Q: What does r2SCAN give for K2SbO2(PO4) (space group Pnma)?
A: The electric field gradient V<sub>zz</sub> at Sb is -12.6 ×10²¹ V/m², the Sb-site field-gradient asymmetry parameter is 0.83, the magnitude of e²qQ/h at the Sb site is 165 MHz, the highest ν<sub>NQR</sub>(Sb) is 44.9 MHz, the electric field gradient V<sub>zz</sub> at P is -5.71 ×10²¹ V/m² and the P-site field-gradient asymmetry parameter is 0.76.